Relaxed structures from a DFT study of the gas-phase protolysis Ir(MeCp)(chd) + HBr → Ir(chd)Br + MeCpH; MeCpH: 1-methylcyclopentadiene, chd: 1,3-cyclohexadiene

They can include metastable forms and fragments. Learned potentials proposed many of the starting structures.

A free molecule (1 Br, 6 C, 8 H and 1 Ir atoms, singlet), relaxed in ωB97X-D3(BJ):
16
pbc="F F F"
Ir -0.99 -0.146 1.373
Br -3.198 -0.855 1.843
C 0.63 1.127 0.965
H 0.905 1.94 1.642
C 1.099 -0.2 1.163
H 1.752 -0.46 2
C 0.446 -1.169 0.311
H 0.594 -2.221 0.583
C 0.281 -0.9 -1.177
H -0.436 -1.629 -1.584
H 1.242 -1.078 -1.69
C -0.227 0.537 -1.39
H -1.2 0.532 -1.905
H 0.461 1.129 -2.018
C -0.4 1.225 -0.045
H -0.958 2.169 -0.07

The products' complex (1 Br, 12 C, 16 H and 1 Ir atoms, singlet), relaxed in ωB97X-D3(BJ):
30
pbc="F F F"
Ir -0.186 0.228 0.153
C 1.056 -2.629 1.246
H 1.191 -3.275 2.13
H 2.045 -2.426 0.808
H 0.455 -3.182 0.508
C 0.352 -1.36 1.619
C 0.988 -0.125 1.927
H 2.06 0.077 1.917
C -0.058 0.837 2.201
H 0.088 1.887 2.456
C -1.296 0.146 2.05
H -2.265 0.623 2.21
C -1.035 -1.339 2.261
H -1.009 -1.635 3.329
C 0.303 2.164 -0.629
H 0.426 3.004 0.058
C 1.383 1.253 -0.889
H 2.354 1.375 -0.403
C 1.023 0.105 -1.658
H 1.765 -0.698 -1.713
C 0.144 0.273 -2.888
H -0.246 -0.712 -3.176
H 0.771 0.632 -3.723
C -1.016 1.244 -2.606
H -1.98 0.737 -2.749
H -0.996 2.103 -3.299
C -0.954 1.77 -1.18
H -1.831 2.332 -0.845
Br -1.785 -1.429 -0.846
H -1.748 -1.979 1.729

The reactants' complex (1 Br, 12 C, 16 H and 1 Ir atoms, singlet), relaxed in ωB97X-D3(BJ):
30
pbc="F F F"
Ir 0.131 -0.412 0.01
C 1.309 1.896 2.052
H 1.767 2.058 3.041
H 1.976 2.328 1.291
H 0.355 2.442 2.022
C 1.093 0.432 1.805
C 2.039 -0.477 1.229
H 3.029 -0.208 0.862
C 1.467 -1.788 1.227
H 1.941 -2.696 0.857
C 0.161 -1.694 1.798
H -0.532 -2.522 1.942
C -0.07 -0.328 2.183
H -0.949 0.061 2.695
C -0.427 -0.934 -1.965
H 0.017 -1.776 -2.502
C 0.176 0.368 -1.956
H 1.108 0.581 -2.486
C -0.498 1.293 -1.073
H 0.044 2.226 -0.874
C -2.013 1.434 -1.124
H -2.305 2.026 -2.009
H -2.343 2.006 -0.242
C -2.659 0.041 -1.141
H -3.325 -0.091 -0.274
H -3.284 -0.104 -2.04
C -1.574 -1.028 -1.092
H -1.94 -2.045 -0.909
Br 3.203 -1.782 -2.069
H 2.103 -1.308 -1.258
